Simulation summary

cubic perovskite barium titanate, relaxed from Pmmm | AM05 (remark: doubtful: it includes the strain energy of another functional's geometry) | formation enthalpy: -3.1 eV/atom; vs observed: BaTiO3 (P4mm): formation enthalpy -397.6 kcal/mol (298 K)
CrCoCl₆ (R3) | rev-vdW-DF2 | volume per atom: 21 Å3/atom
Ag₂Cu₃NiIn₂ (R3m), 3 GPa | DFT-PBE | density of states N(E) averaged over approximately E_F ± 0.2 eV: 0.345 states/eV per atom
Zr7C3N4 (C2/m) | DFT-PBE | volume per atom: 13 Å3/atom